DFT results

rhombohedral LaCuO$_{3}$ / r²SCAN / energy of formation -2.3 eV/atom
orthorhombic AgInS$_{2}$ / r2SCAN+rVV10 / bulk modulus 61 GPa; vs expt.: AgInS2 (chalcopyrite, I-42d): bulk modulus = 54.1 GPa